Calculated properties

According to r2SCAN, CuTaF₆ [#148] has a quadrupole coupling size (Ta) of 79.5 MHz, a highest NQR line (Ta) of 17.0 MHz, a field gradient Vzz (F) of 5.97 ×10²¹ V/m² and a field gradient's asymmetry (F) of 0.24.
At the r2SCAN level, Ti3Mo2Si3 [Amm2] shows a magnetisation of 0.037 T and a spin polarisation at Fermi level of -3 %.
At the r2SCAN+U level, Sr4Ca4CuCo7O24 [Cm] shows a magnetisation of 0.50 T and a spin polarisation at Fermi level of 21 %.
According to r2SCAN, EuPb [#123] has a plasma frequency of 4.27 eV, a rms Fermi velocity of 7.36 ×10⁵ m/s, a resistivity times mean free path of 21.4 ×10⁻¹⁶ Ω m², a lowest plasma frequency of 1.40 eV, a highest plasma frequency of 5.13 eV and a resistivity times mean free path along best axis of 15.1 ×10⁻¹⁶ Ω m².
According to r2SCAN+rVV10 shifted to the HSE06 gap, K₂Ni(C₄O₂S₂)₂·2H₂O [#14] has a refractive index at 589 nm (at 38° from a) of 1.64, a refractive index at 589 nm (along b) of 2.15 and a refractive index at 589 nm (at 39° from c) of 2.42.
According to r2SCAN, Cr₂Rh₈Pt [#12] has an electrons per atom (filled shells, Cr 3d) of 4.9, a band centre from the Fermi level (filled shells, Cr 3d) of -2.20 eV, an electrons per atom (filled shells, Rh 4d) of 8.2, a band centre from the Fermi level (filled shells, Rh 4d) of -3.00 eV, an electrons per atom (filled shells, Pt 5d) of 8.8 and a band centre from the Fermi level (filled shells, Pt 5d) of -3.85 eV.
According to r2SCAN, CaMgAuIn [#36] has a reflectance (450 nm) of 60 %, a reflectance (550 nm) of 56 %, a reflectance (633 nm) of 53 % and a reflectance (650 nm) of 53 %.
At the r2SCAN level, WMn₄Ir [#216] shows a sizes of spin moments (with spin-orbit coupling, Mn) of 2.28 μB.
According to r2SCAN, NiPd₅As₄ [#12] has a colour CIELAB (L*) of 81, a colour CIELAB (a*) of 1, a colour CIELAB (b*) of 6 and a colour CIELAB (C*) of 7.
According to r2SCAN, HfNiRhAl [#216] has a states at Fermi level with spin-orbit coupling of 0.34 per eV per atom and a cohesive energy with spin-orbit coupling of 5.68 eV/atom.
At the HSE06 level, KMgAlH₆ [#149] shows a theoretical band gap of 4.18 eV.
According to r2SCAN, ZnScCrS₄ [#74] has a mean Bader basin volume (Zn) of 13.5 Å³, a mean Bader basin volume (Sc) of 9.8 Å³, a mean Bader basin volume (Cr) of 9.9 Å³ and a mean Bader basin volume (S) of 25.4 Å³.